Simulation summary

ZrNi2Ge3 [I4/mmm] by DFT (r2SCAN) => K_0 145 GPa